InGa₂AlSb₄ [No. 38] was studied in LDA, where its highest Γ-point phonon frequency of the simulation cell equals 317.8 cm-1 and its enthalpy of mixing ΔH_mix from the Amm2 end members In₃AlSb₄ and Ga₃AlSb₄ equals 11.74 meV/atom.
Within r2SCAN, In₂PBi [No. 122] is found to have a highest Γ-point phonon frequency of the simulation cell of 300.0 cm-1.
Na₂MnSnTe₄ [No. 81] was studied in PBEsol, where its highest Γ-point phonon frequency of the simulation cell equals 220.0 cm-1 and its largest local magnetic moment (spin contribution) equals 4.124 Bohr magnetons.
Within r2SCAN, NaLiH4O2BrI [Pm] is found to have a highest Γ-point phonon frequency of the simulation cell of 3577 cm-1.
CSi3 [Cm] was studied in PET-OMAD-S (machine-learned potential), where its highest Γ-point phonon frequency of the simulation cell equals 742.5 cm-1.
Within HSE06, Zn₃SiGe₂P₆ [No. 5] is found to have a highest Γ-point phonon frequency of the simulation cell of 480.9 cm-1 and an enthalpy of mixing ΔH_mix from the P-4m2 end members ZnGeP₂ and ZnSiP₂ of -0.589 meV/atom.
Within PBEsol0+SOC, ordered Sr₀.₇₅Ca₀.₂₅Se [No. 65] is found to have a highest Γ-point phonon frequency of the simulation cell of 205.2 cm-1.
Within r2SCAN+D3(BJ), RbNaCdO2 [C2/m] is found to have a highest Γ-point phonon frequency of the simulation cell of 505.5 cm-1.
IrCo₂Ga₃ [No. 123] was studied in SevenNet-l3i5 (machine-learned potential), where its highest Γ-point phonon frequency of the simulation cell equals 244.3 cm-1.
BaCaLaNbO₆ [No. 8] was studied in SevenNet-l3i5+D3(BJ) (machine-learned potential), where its highest Γ-point phonon frequency of the simulation cell equals 730.0 cm-1.
Within r2SCAN+D3(BJ), CaMgY4O8 [Amm2] is found to have a highest Γ-point phonon frequency of the simulation cell of 613.5 cm-1.
Within HISS, AlB2-type LuB2 [P6/mmm] (remark: doubtful) is found to have a highest Γ-point phonon frequency of the simulation cell of 778.7 cm-1.
Within r2SCAN+D3(BJ)-ATM, Mg₂CdZnSe₄ [No. 25] is found to have a highest Γ-point phonon frequency of the simulation cell of 298.7 cm-1.
Within r2SCAN, BaPbC₄N₄S₄ [No. 5] is found to have a highest Γ-point phonon frequency of the simulation cell of 2089 cm-1 and an enthalpy of mixing ΔH_mix from the C2/c end members PbC₂N₂S₂ and BaC₂N₂S₂ of 5.485 meV/atom.
Within r2SCAN, KBiTeSe [No. 160] is found to have a highest Γ-point phonon frequency of the simulation cell of 144.1 cm-1.
Within SevenNet-l3i5 (machine-learned potential), TaW4Mo [P-1] is found to have a highest Γ-point phonon frequency of the simulation cell of 203.8 cm-1.
Within PBEsol, Y₄O [No. 221] is found to have a highest Γ-point phonon frequency of the simulation cell of 273.6 cm-1 and a Voigt-Reuss-Hill Poisson ratio ν_VRH of 0.321.
ZnPbBr₄ [No. 10] was studied in LDA, where its highest Γ-point phonon frequency of the simulation cell equals 182.5 cm-1.
Fr2Mn2Br5Cl [Amm2] was studied in HSE06 (remark: not the ground state), where its highest Γ-point phonon frequency of the simulation cell equals 241.5 cm-1, its largest local magnetic moment (spin contribution) equals 4.601 Bohr magnetons and its enthalpy of mixing ΔH_mix from the P63/mmc end members FrMnCl₃ and FrMnBr₃ equals 1.152 meV/atom.
Rh5Pb [P2/m] was studied in PET-OMAD-S (machine-learned potential), where its highest Γ-point phonon frequency of the simulation cell equals 226.2 cm-1.
Within HSE06, PbZn₃TeSSe₂ [No. 8] is found to have a highest Γ-point phonon frequency of the simulation cell of 272.9 cm-1.
Within HSE06, B₂Al₂NAs₂P [No. 1] is found to have a highest Γ-point phonon frequency of the simulation cell of 830.4 cm-1 and an enthalpy of mixing ΔH_mix from the C2 end members B₂Al₂NP₃ and B₂Al₂NAs₃ of -8.839 meV/atom.
BaCaMo₂O₈ [No. 82] was studied in r2SCAN, where its highest Γ-point phonon frequency of the simulation cell equals 907.1 cm-1 and its enthalpy of mixing ΔH_mix from the I41/a end members BaMoO₄ and CaMoO₄ equals 35.13 meV/atom.
Within r2SCAN, chalcopyrite copper gallium ditelluride [No. 122] is found to have a highest Γ-point phonon frequency of the simulation cell of 205.3 cm-1.
Within r2SCAN, LaYO₂Se [No. 107] is found to have a highest Γ-point phonon frequency of the simulation cell of 595.0 cm-1.
Rb5NaS2Te [P4/mmm] was studied in HSE06, where its highest Γ-point phonon frequency of the simulation cell equals 322.8 cm-1.
Ag₂HgSnSe₃S [No. 8] was studied in PET-OMAD-S+D3(BJ) (machine-learned potential), where its highest Γ-point phonon frequency of the simulation cell equals 322.1 cm-1 and its enthalpy of mixing ΔH_mix from the I-42m end members Ag₂HgSnS₄ and Ag₂HgSnSe₄ equals -0.609 meV/atom.
La₂NiZnB [No. 123] was studied in PET-OMat-S (machine-learned potential), where its highest Γ-point phonon frequency of the simulation cell equals 713.0 cm-1.
Within PET-OMat-S (machine-learned potential), Ba4InGa5Si2 [Imm2] is found to have a highest Γ-point phonon frequency of the simulation cell of 257.3 cm-1.
hafnium(IV) selenide (HfSe₂) [No. 70] was studied in r2SCAN, where its highest Γ-point phonon frequency of the simulation cell equals 243.5 cm-1.
Within PBEsol, K₃NaMoWO₈ [No. 156] is found to have a highest Γ-point phonon frequency of the simulation cell of 942.0 cm-1.
Within HSE06, Ba₂SrCa₃As₆ [No. 155] is found to have a highest Γ-point phonon frequency of the simulation cell of 232.7 cm-1 and an enthalpy of mixing ΔH_mix from the P-6m2 end members BaCaAs₂ and SrCaAs₂ of 6.178 meV/atom.